- Ti6Rh7Al16 (Fm-3m): HSE06 density of electronic states g(E) within roughly 0.4 eV on either side of the Fermi level 0.418 states/eV per atom
- orthorhombic cobalt sulfarsenide (Pmn21, orthorhombic): LDA density of electronic states g(E) within roughly 0.4 eV on either side of the Fermi level 0.175 states/eV per atom
- monoclinic In2Sn2BiSb (Pm, monoclinic): HSE06 density of electronic states g(E) within roughly 0.4 eV on either side of the Fermi level 0.349 states/eV per atom
- trigonal Zr2TiNb3N6 (P3m1, trigonal): optB86b-vdW density of electronic states g(E) within roughly 0.4 eV on either side of the Fermi level 0.362 states/eV per atom
- orthorhombic Ru3PtAl4 (Pmmm, orthorhombic), Cd replacing Al (next to 6 Al and 8 Ru), 1 in 16: r²SCAN+SOC density of electronic states g(E) within roughly 0.4 eV on either side of the Fermi level 0.543 states/eV per atom
- chromium gallium carbide MAX phase (P63/mmc, hexagonal), W replacing Cr, 1 in 16: HSE06 density of electronic states g(E) within roughly 0.4 eV on either side of the Fermi level 0.355 states/eV per atom
- triclinic iridium ditelluride (P-1, triclinic), Sb replacing Te (site 3 of 5), 1 in 30: HSEsol density of electronic states g(E) within roughly 0.4 eV on either side of the Fermi level 0.332 states/eV per atom
- hexagonal Pd6Sn2Te (P-62m, hexagonal), Pb replacing Pd (13-fold site), 1 in 18: r2SCAN density of electronic states g(E) within roughly 0.4 eV on either side of the Fermi level 0.408 states/eV per atom
- tetragonal YPd9In2 (P4/mmm, tetragonal), neutral vacancy on the In sublattice, 24-atom cell: vdW-DF2 density of electronic states g(E) within roughly 0.4 eV on either side of the Fermi level 0.815 states/eV per atom
- orthorhombic La2Pd4GaAl3 (C222, orthorhombic), neutral vacancy on the Pd sublattice (site 1 of 3), 30-atom cell: PBEsol density of electronic states g(E) within roughly 0.4 eV on either side of the Fermi level 0.614 states/eV per atom
- orthorhombic WTi2VO8 (Cmmm, orthorhombic), N replacing O (next to 2 Ti and 1 V), 1 in 16: MGGAC (remark: not the ground state) density of electronic states g(E) within roughly 0.4 eV on either side of the Fermi level 0.235 states/eV per atom, spin polarization P close to the Fermi level 47.89 %, total magnetic moment per cell 5 μB, maximum spin magnetic moment on a single atom 2.056 μB
- orthorhombic WCoPt2 (Cmcm, orthorhombic): LAK density of electronic states g(E) within roughly 0.4 eV on either side of the Fermi level 0.659 states/eV per atom, spin polarization P close to the Fermi level -18.28 %, maximum spin magnetic moment on a single atom 2.108 μB
- cubic La6In2O (Fm-3m, cubic), neutral vacancy on the In sublattice, 36-atom cell: HSE06 density of electronic states g(E) within roughly 0.4 eV on either side of the Fermi level 0.785 states/eV per atom
- tetragonal NbW2MoCo8 (P-4m2, tetragonal), neutral vacancy on the Co sublattice (site 1 of 2), 24-atom cell: r2SCAN density of electronic states g(E) within roughly 0.4 eV on either side of the Fermi level 1.068 states/eV per atom, spin polarization P close to the Fermi level -25.75 %, total magnetic moment per cell 28.76 μB, maximum spin magnetic moment on a single atom 1.923 μB
- Ru2Co4Cu (P3m1), Ag substituting for Ru (site 2 of 4), 8.33% Ag: r2SCAN density of electronic states g(E) within roughly 0.4 eV on either side of the Fermi level 0.860 states/eV per atom, spin polarization P close to the Fermi level -33.82 %, total magnetic moment per cell 41.48 μB, maximum spin magnetic moment on a single atom 1.938 μB
- hexagonal Pd5AuIn3 (P63/mcm, hexagonal): AM05 density of electronic states g(E) within roughly 0.4 eV on either side of the Fermi level 0.362 states/eV per atom
- tetragonal TaNb14Mo (P4/mmm, tetragonal), neutral vacancy on the Nb sublattice (site 1 of 5), 32-atom cell: r2SCAN density of electronic states g(E) within roughly 0.4 eV on either side of the Fermi level 1.192 states/eV per atom
- monoclinic TaW2Mo3C3 (Cm, monoclinic), neutral vacancy on the C sublattice (next to 2 Mo, 2 Ta and 2 W), 27-atom cell: WC density of electronic states g(E) within roughly 0.4 eV on either side of the Fermi level 0.471 states/eV per atom
- tetragonal AuHf (P4/nmm, tetragonal), neutral H interstitial, 32-atom cell: r2SCAN density of electronic states g(E) within roughly 0.4 eV on either side of the Fermi level 0.427 states/eV per atom
- tetragonal YCu2Ga2 (I4/mmm, tetragonal), neutral vacancy on the Y sublattice, 25-atom cell: r²SCAN+SOC density of electronic states g(E) within roughly 0.4 eV on either side of the Fermi level 0.459 states/eV per atom
- monoclinic SrMgAu2Ge2 (C2/m, monoclinic): LDA (remark: doubtful) density of electronic states g(E) within roughly 0.4 eV on either side of the Fermi level 0.377 states/eV per atom
- rhombohedral Mn3Fe4 (R3, rhombohedral), Ru replacing Fe (site 2 of 2), 1 in 20: r²SCAN+rVV10 density of electronic states g(E) within roughly 0.4 eV on either side of the Fermi level 0.774 states/eV per atom, spin polarization P close to the Fermi level -51.95 %, total magnetic moment per cell 108 μB, maximum spin magnetic moment on a single atom 3.718 μB
- Hf4TaSe10 (P-1), Nb substituting for Hf (site 1 of 2), 1 in 8: r²SCAN+D3(BJ) density of electronic states g(E) within roughly 0.4 eV on either side of the Fermi level 0.318 states/eV per atom
- monoclinic Sc2Au2Zn3 (C2/m, monoclinic), neutral Sc on the Zn site (6-fold site), 28-atom cell: HSE06 density of electronic states g(E) within roughly 0.4 eV on either side of the Fermi level 0.383 states/eV per atom